{"compound": "Mg4Y3Cu2", "system": "(001)-oriented film, thickness ≈ 8 Å, indices referred to the ordered cell, La substituted for the outermost Y", "method": "r²SCAN", "remark": "doubtful", "average DOS within approximately ±0.2 eV of the Fermi level [states/eV per atom]": 0.599}
{"compound": "SrSc4Ni5(110) surface", "space_group": "P4/mmm", "system": "9.0 Å thick", "method": "r2SCAN+rVV10", "average DOS within approximately ±0.2 eV of the Fermi level [states/eV per atom]": 0.647}
{"compound": "BaFeRhAs2(100) surface", "space_group": "I-4m2", "system": "7.9 Å thick", "method": "mTASK", "average DOS within approximately ±0.2 eV of the Fermi level [states/eV per atom]": 0.451, "spin polarization P close to the Fermi level [%]": 30.35, "largest local magnetic moment (spin contribution) [μB]": 3.226}
{"compound": "YTi2Rh3", "space_group": "P4/mmm", "method": "MS-PBEl", "average DOS within approximately ±0.2 eV of the Fermi level [states/eV per atom]": 0.595}
{"compound": "Ba2AuCuAs2", "space_group": "P-6m2", "method": "GGA-PBEsol", "average DOS within approximately ±0.2 eV of the Fermi level [states/eV per atom]": 0.132, "G_Hill [GPa]": 33.07, "modulus of elasticity (Hill average) [GPa]": 83.63, "elastic stiffness constant C11 [GPa]": 118.2, "elastic stiffness constant C12 [GPa]": 42.72, "elastic stiffness constant C13 [GPa]": 36.81}
{"compound": "Sc5AuCu4", "space_group": "P4/mmm", "method": "LDA", "average DOS within approximately ±0.2 eV of the Fermi level [states/eV per atom]": 0.749}
{"compound": "MgCo2B2(100) surface", "space_group": "I4/mmm", "system": "5.1 Å thick", "method": "GGA-PBEsol", "average DOS within approximately ±0.2 eV of the Fermi level [states/eV per atom]": 0.503}
{"compound": "ruthenium triiodide (RuI3)", "space_group": "R-3", "system": "2D sheet, layer count 1", "method": "LDA", "average DOS within approximately ±0.2 eV of the Fermi level [states/eV per atom]": 1.455}
{"compound": "Au2AgIn(100) surface", "space_group": "I-4m2", "system": "4.1 Å thick", "method": "HSE", "remark": "doubtful", "average DOS within approximately ±0.2 eV of the Fermi level [states/eV per atom]": 0.197}
{"compound": "RuIr4", "space_group": "R-3m", "system": "(10-11) surface, 7.0 Å film", "method": "GGA-PBEsol", "average DOS within approximately ±0.2 eV of the Fermi level [states/eV per atom]": 1.135}
{"compound": "La3Cu4P4O2", "space_group": "I4/mmm", "system": "(101) surface, 11.8 Å film", "method": "GGA-PBEsol", "average DOS within approximately ±0.2 eV of the Fermi level [states/eV per atom]": 0.309}
{"compound": "MoB-type tungsten monoboride(100) surface", "system": "6.2 Å thick", "method": "r²SCAN", "average DOS within approximately ±0.2 eV of the Fermi level [states/eV per atom]": 0.476}
{"compound": "Y3Au2Zn3(010) surface", "space_group": "Cmcm", "system": "10.3 Å thick", "method": "HSE12", "average DOS within approximately ±0.2 eV of the Fermi level [states/eV per atom]": 0.493}
{"compound": "Zr2FePd", "space_group": "P4/mmm", "method": "r²SCAN", "average DOS within approximately ±0.2 eV of the Fermi level [states/eV per atom]": 0.770, "Fermi-surface average of vF [10⁵ m/s]": 4.276, "spin polarization P close to the Fermi level [%]": 0.11, "largest local magnetic moment (spin contribution) [μB]": 1.929}
{"compound": "Pt2Au", "space_group": "P-3m1", "system": "(0001) surface, 20.9 Å film", "method": "rVV10+SOC", "average DOS within approximately ±0.2 eV of the Fermi level [states/eV per atom]": 1.138}
{"compound": "FeCoPdNi", "space_group": "P4mm", "system": "(110) surface, 7.2 Å film", "method": "vdW-DF-C09", "average DOS within approximately ±0.2 eV of the Fermi level [states/eV per atom]": 1.008, "spin polarization P close to the Fermi level [%]": -70.82, "largest local magnetic moment (spin contribution) [μB]": 3.094}
{"compound": "La6In2N", "system": "(111)-oriented film, thickness ≈ 12 Å, indices referred to the ordered cell, Ga substituted for the outermost In", "method": "r²SCAN", "average DOS within approximately ±0.2 eV of the Fermi level [states/eV per atom]": 1.134}
{"compound": "Sr2Au2Sb", "space_group": "Immm", "method": "r2SCAN+SOC", "average DOS within approximately ±0.2 eV of the Fermi level [states/eV per atom]": 0.419}
{"compound": "K3NiO2(100) surface", "space_group": "P42/mnm", "system": "9.0 Å thick", "method": "GGA-PBEsol", "average DOS within approximately ±0.2 eV of the Fermi level [states/eV per atom]": 0.966, "spin polarization P close to the Fermi level [%]": -91.99, "largest local magnetic moment (spin contribution) [μB]": 0.830}
{"compound": "HfZrVS6", "space_group": "Cm", "system": "2D sheet, thickness of 2 layers", "method": "LDA", "average DOS within approximately ±0.2 eV of the Fermi level [states/eV per atom]": 0.492, "spin polarization P close to the Fermi level [%]": 98.61, "largest local magnetic moment (spin contribution) [μB]": 0.994}
{"compound": "Ti3NbC2N2(11-20) surface", "space_group": "R3m", "system": "6.1 Å thick", "method": "r2SCAN+rVV10", "average DOS within approximately ±0.2 eV of the Fermi level [states/eV per atom]": 0.464}
{"compound": "In5N2PAs2", "space_group": "R3m", "method": "HSE", "average DOS within approximately ±0.2 eV of the Fermi level [states/eV per atom]": 0.067}
{"compound": "PtCu2", "system": "(001) film, about 11 Å thick, with Fe for the outermost Cu", "method": "GGA-PBEsol", "average DOS within approximately ±0.2 eV of the Fermi level [states/eV per atom]": 0.683, "spin polarization P close to the Fermi level [%]": -46.00, "largest local magnetic moment (spin contribution) [μB]": 3.285}
{"compound": "MgIrAgIn", "space_group": "F-43m", "system": "(110) surface, 9.1 Å film", "method": "v2-sregTM", "average DOS within approximately ±0.2 eV of the Fermi level [states/eV per atom]": 0.390}